Computed values

At the DFT-r2SCAN level, the (100) surface of Fe2Pd8Ag [C2/m] (13.2 Å film) (remark: doubtful: the result may have an error that comes from the set-up or the analysis) shows a highest spin magnetic moment among all atomic sites of 3.630 μB.
At the vdW-DF-cx level, hexagonal Au<sub>3</sub>Cu<sub>3</sub>Ga(10-10) [P6<sub>3</sub>/m] (12.5 Å film) shows an electron work function of 4.59 eV.
According to HSE12s, a (100) slab of AlZnZr<sub>2</sub> (about 11 Å thick ({110} on the underlying tetragonal axes), with Ga for the outermost Al) has an electron work function of 3.84 eV.
According to DFT-PBEsol, trigonal IrRu(10-10) [P-3m1] (7.0 Å film) has a surface energy of 3.10 J m⁻².
According to DFT-HSE06, orthorhombic Ag<sub>6</sub>Au<sub>5</sub>Ga(0 0 1) [Immm] (17.9 Å film) (remark: doubtful: it includes the strain energy of another functional's geometry) has a surface energy of 0.89 J m⁻².
According to DFT-HSE06, a V<sub>P</sub>[0] center in orthorhombic Al<sub>2</sub>InNP<sub>2</sub> [Imm2] (30-atom cell) has a calculated maximum bandgap in the neighbourhood of the Fermi energy of 0.760 eV, a calculated highest occupied to lowest unoccupied eigenvalue gap of 0.507 eV, a net magnetic moment of the simulation cell (spin only) of 1 μB and a highest spin magnetic moment among all atomic sites of 0.114 μB.
According to DFT-r2SCAN, a Mg<sub>Al</sub> center in cubic AlCoMn<sub>2</sub> [F-43m] (1 in 8) (remark: doubtful: the run may have ended in a false, metastable or unconverged electronic or spin state) has a lattice constant a of 5.918 Å, an average nearest-neighbor distance at the 8-coordinate dopant site of 2.607 Å and a ΔV/V (per-atom volumes) of 0.583 %.
At the rMS-RPBEl level, a Sb<sub>Sn</sub> center in trigonal AuBiSn [P3m1] (1 in 9) shows a N(E) within ~0.4 eV of E<sub>F</sub> of 0.500 states/eV per atom.
According to DFT-PBEsol, a (0001) slab of InZr<sub>3</sub> (about 10 Å thick, with Al for the outermost In) has an electron work function of 4.04 eV.
According to DFT-PBEsol, tetragonal BeGeLiNaSe<sub>4</sub> [I-4] has an elastic stiffness c33 of 33.15 GPa, an elastic stiffness c44 of 21.31 GPa, a Γ-point frequency of the computational cell's topmost phonon branch of 486.8 1/cm, a Poisson's ratio (Hill) of 0.333, a polycrystalline longitudinal sound velocity of 3.730 km/s and a v<sub>t</sub> (polycrystal) of 1.866 km/s.
At the PET-OMat-S+D3(BJ) (machine-learned potential) level, In2Te5(I) [Cc] shows a G<sub>Hill</sub> of 9.14 GPa, a Young's modulus (Voigt–Reuss–Hill average) of 23.86 GPa and a Poisson's ratio (Hill) of 0.305.
According to N12-SX, the (100) surface of InGa3Al2P6 [C2] (5.9 Å film) has a conduction band minimum below the vacuum level of 4.76 eV.
According to DFT-PBEsol, ScHfN2 [R-3m] has a lowest zone-centre optic mode frequency (negative when imaginary) of 186.6 1/cm.
According to DFT-r2SCAN, a Cd<sub>Zr</sub> center in cubic Co<sub>7</sub>Ge<sub>6</sub>Zr<sub>4</sub> [Im-3m] (1 in 8) has a lattice constant a of 7.827 Å, an average nearest-neighbor distance at the 12-coordinate dopant site of 2.797 Å and a ΔV/V (per-atom volumes) of 0.062 %.
At the r2SCANh level, Br substituting for P in chalcopyrite ZnGeP2 [I-42d] (1 in 16) shows a calculated highest occupied to lowest unoccupied eigenvalue gap of 0.827 eV.
According to PET-OMat-S (machine-learned potential), monoclinic Ag<sub>2</sub>Cu<sub>3</sub>Pd<sub>2</sub> [Cm] has a G<sub>Hill</sub> of 34.52 GPa, a Young's modulus (Voigt–Reuss–Hill average) of 95.08 GPa, a Γ-point frequency of the computational cell's topmost phonon branch of 198.8 1/cm, a ΔE<sub>mix</sub> vs. C2/m Pd<sub>2</sub>Ag<sub>5</sub> and C2/m Pd<sub>2</sub>Cu<sub>5</sub> of 54.56 meV/atom, a Poisson's ratio (Hill) of 0.377 and a polycrystalline longitudinal sound velocity of 4.161 km/s.
At the DFT-PBEsol level, monoclinic CsMgNaO<sub>2</sub>(0 0 1) [C2/c] (9.7 Å film) shows a surface energy of 0.67 J m⁻².
According to PBEsol+D3(BJ), tetragonal AsBSi<sub>2</sub>(1 1 0) [I-42d] (3.6 Å film) has an E<sub>vac</sub> − E<sub>VBM</sub> of 4.68 eV.
At the DFT-HSE06 level, orthorhombic Hg<sub>3</sub>Te<sub>5</sub>Zn<sub>2</sub>(0 1 0) [Imm2] (11.2 Å film) shows a calculated bandgap energy of 1.53 eV.
According to PBEsol+D3, a Bi<sub>Te</sub> center in orthorhombic AgLaS<sub>2</sub>SrTe [Cmcm] (16.7% Bi) has a calculated highest occupied to lowest unoccupied eigenvalue gap of 0.000 eV.
According to DFT-r2SCAN, a Pt<sub>Fe</sub> center in Heusler Fe<sub>2</sub>MnSi (1 in 16) (remark: doubtful: it includes the strain energy of another functional's geometry) has a substitution energy of -0.60 eV.
At the r2SCAN+D3(BJ) level, an In<sub>Al</sub>[0] center (site 3 of 4) in orthorhombic Al<sub>4</sub>AsInP<sub>4</sub> [Imm2] (30-atom cell) shows a calculated maximum bandgap in the neighbourhood of the Fermi energy of 1.641 eV and a calculated highest occupied to lowest unoccupied eigenvalue gap of 1.641 eV.
At the r2SCAN-L level, NiAs-type SeTi [P6<sub>3</sub>/mmc] shows a N(E) within ~0.4 eV of E<sub>F</sub> of 0.731 states/eV per atom.
At the DFT-PBEsol level, rhombohedral Ag<sub>2</sub>Al<sub>3</sub>(10-11) [R-3m] (10.2 Å film) shows a N(E) within ~0.2 eV of E<sub>F</sub> of 0.297 states/eV per atom.
At the DFT-PBEsol level, tetragonal IrO<sub>2</sub>(1 0 0) [P4<sub>2</sub>/mnm] (11.2 Å film) shows a mean distance to the closest neighbouring atom of 1.956 Å, a height difference between the highest and lowest nuclei in the film of 10.91 Å and a shortest interatomic distance d<sub>min</sub> of 1.944 Å.
At the vdW-DF-cx level, a Ta<sub>Ge</sub>[0] center (site 1 of 2) in orthorhombic Ge<sub>2</sub>Si<sub>2</sub>TaTi<sub>3</sub> [Pmm2] (32-atom cell) shows a N(E) within ~0.4 eV of E<sub>F</sub> of 0.654 states/eV per atom.
According to BEEF-vdW, the (110) surface of Mg2Zn3Ga4 [Fmmm] (6.6 Å film) (remark: doubtful: the cells may differ in a second way, such as a distortion that only some of them made, so their differences needn't come from the stated change) has a N(E) within ~0.2 eV of E<sub>F</sub> of 0.341 states/eV per atom.
At the TM level, marcasite-type N<sub>2</sub>Ru(1 0 0) (4.1 Å film) shows an electron work function of 4.76 eV.
At the SevenNet-l3i5 (machine-learned potential) level, tetragonal La<sub>2</sub>O<sub>2</sub>Sb(1 0 0) [I4/mmm] (8.0 Å film) shows a surface energy of 0.70 J m⁻².
At the DFT-r2SCAN level, beta-Si<sub>2</sub>U(11-20) (8.0 Å film) shows a N(E) within ~0.2 eV of E<sub>F</sub> of 0.831 states/eV per atom, a spin polarization P close to the Fermi level of 24.53 % and a highest spin magnetic moment among all atomic sites of 2.397 μB.
At the MGGAC level, tetragonal FeTa<sub>2</sub>V(1 1 0) [P4/mmm] (8.7 Å film) (remark: doubtful) shows an electron work function of 4.75 eV.
At the DFT (LDA) level, a Ni<sub>Pd</sub> center in a sheet of FeO<sub>6</sub>Pd<sub>2</sub> (1 in 8) (remark: doubtful: it includes the strain energy of another functional's geometry) shows a substitution energy of -1.87 eV.